Simulation summary

crystal & symmetry & system & functional & remark & result \\
\hline
tetragonal La1 Li1 O4 V1 & P4/nmm & (100) face, 5.7 Å film & GGA-PBE & doubtful: differences from other cells or methods may come from unequal k-meshes, smearings or other settings & degree of spin polarisation around E$_F$ 64.97 % \\
orthorhombic ordered Zr$_{0.5}$Ti$_{0.5}$Si$_2$ & Amm2 & (010) face, 5.4 Å film & PET-OMAD-S (machine-learned potential) & - & specific surface energy 2.07 J/m^2 \\